Q: What does DD-RSH-CAM give for a Ta dopant on a Mg site (Ta_Mg) in ordered Mg₀.₅Zn₀.₅Se [P4̄m2, No. 115] (alloy with ordered site occupancies)?
A: The distance from the Ta atom to its nearest neighbour, Se (charge -1) is 2.55 Å and the displacement of the Ta atom from the lattice site (charge -1) is 0.37 Å.